clean (1̄11) face of HfO₂ in the monoclinic phase, F atom (bonded to C, and to Hf of the surface) of intact adsorbed hexafluoroacetylacetone (enol), coverage = 0.76/nm2 / r2SCAN ΔSCF on r2SCAN+rVV10 geometries (remark: its lab check passed, but had no case like this; at best metastable, as a reacted form is lower) / F 1s binding energy (referenced to the vacuum level of the adsorbate-free surface, calibrated to one measured line): 692.95 eV
Ta (elemental tantalum) in #229, Ta-site Ru impurity at the edge dislocation (b = 1/2⟨111⟩), dislocation with b = 1/2⟨111⟩ lying along ⟨112⟩ in the (110) slip plane, defect–image distance 8.0 Å along the line / RPBE on PBEsol geometries (remark: the same calculation in r2SCAN missed its lab check) / binding energy to the dislocation (positive = attractive): 0.25 eV
β-Ga₂O₃:Zr (C2/m) with [Zr] = 3.2×10²¹ cm⁻³ (8.33% of the Ga sites), periodic neutral impurity centers, 6 O in the first coordination shell, pristine r2SCAN lattice vectors, non-SOC calculation / r²SCAN (remark: the same calculation in HSE06 missed its lab check) / ΔEBM (pristine host, rigid-band model, equal electron density): 1.910 eV / optical effective mass m*_opt from rigidly filling the undoped host's conduction band with as many electrons: 0.593 m0 / bare plasma energy for the same number of electrons in the rigid bands of the undoped host: 2.72 eV
polar orthorhombic (Pca21) ZrO2 with Sr on 3.12% of the cation sites and Ta on 6.25% of the cation sites, stress-free, one quasi-random Zr29Ta2SrO64 cell, single domain, axis 1 the long one and 3 along the polarization as counted from fluorite / r²SCAN (remark: not checked against measurements) / elastic stiffness C44: 83 GPa / elastic stiffness C55: 80 GPa / elastic stiffness C66: 117 GPa
D022 Ga₃Ta, relaxed using the r2SCAN functional / LAK + Boltzmann transport with a constant mean free path (remark: the same calculation in r2SCAN missed its lab check; the mean Hall coefficient's sign depends on the scattering that is assumed) / normal Hall coefficient at 295 K (low field along a, negative for n-type conduction): -13.3 ×10⁻¹⁰ m³/C / normal Hall coefficient at 295 K in a weak magnetic field parallel to c (negative for n-type conduction): 25.1 ×10⁻¹⁰ m³/C / ordinary Hall coefficient R0 in the weak-field limit at 295 K, averaged over directions (negative for electron-like carriers): -0.472 ×10⁻¹⁰ m³/C
B2 AlPd / RPBE / a: 3.0981 Å; vs observed: a = 3.03 Å (B2, phase stable above 700 C)
bare hexagonal La2O3(0001), reaction Hf(NMe2)4 → Hf(NMe2)3* + NMe2* (dissociative adsorption), 1.20 nm² cell / HSE06-D3(BJ)//r2SCAN+rVV10 (remark: r2SCAN+rVV10 missed its lab check on barriers; the saddle may be that of another motion) / transition-state energy relative to the adsorbed state: 1.01 eV / apparent barrier referenced to separated reactants: -2.07 eV / energy barrier of the reverse step: 0.05 eV / Ea,overall (largest energy increase from any state to a later one): 1.01 eV
gaseous WHF2⁻, triplet, anion of: difluorohydridotungsten / r2SCAN-D4//ωB97X-D3(BJ) (remark: a ground state's spin is unsure) / E_elec(S = 2) − E_elec(S = 1): 0.05 eV
the reaction MoOCl3* → MoOCl2* + Cl* on Mo(110) / harmonic transition-state theory on r2SCAN+rVV10//rev-vdW-DF2 (remark: the same calculation in rev-vdW-DF2 missed its lab check on barriers; it probably has a faster way to split) / 200 °C forward rate constant, log10(k/s⁻¹): 9.9 / 300 °C forward rate constant, log10(k/s⁻¹): 10.3 / 400 °C forward rate constant, log10(k/s⁻¹): 10.6 / log10 of the reverse reaction rate per site in s⁻¹ at unit coverages and 300 °C: 7.7 / log10 of the reactive uptake coefficient per gas-surface collision at T = 300 °C: 0.0
bare Pt(111) surface, surface Pt atom (bonded to 9 Pt, and to C of the adsorbate; 0.2 Å above the adsorbate-free surface's top heavy atom; one of 3 alike) beside the adsorbed product of the step Ru(dmbd)(CO)3 → C9H9O3Ru* + H* (Ru(dmbd)(CO)3 dissociates at a C-H bond of one of the diene's methyls; dmbd = 2,3-dimethylbutadiene), coverage = 0.94/nm2 / r2SCAN on r2SCAN+rVV10 geometries (remark: the program warned about the relaxation's electronic state; the product may have lower forms) / ground-state Bader charge of Pt: 0.03 e / q_Bader(Pt) with the core hole (hole charge included): 0.08 e / full span of initial-state Pt 4f7/2 XPS shifts within the set of like atoms (highest − lowest): 0.27 eV
diffusion of the O self-interstitial in bulk rock-salt MgO, q = -2 / r²SCAN (remark: not checked against measurements; no finite-size charge correction) / migration energy barrier: 0.34 eV
Ru in place of one Si atom 1.5 Å below the Si-terminated IrSi(011) surface, axes b < a < c / r2SCAN+rVV10 on rescaled rev-vdW-DF2 geometries (remark: the same calculation in rev-vdW-DF2 missed its lab check on pure metals; a whole plane shifted sideways, so it may depend on the slab's size) / reaction energy ΔE for host + Ru(s) → Ru-substituted host + Si(s): 2.94 eV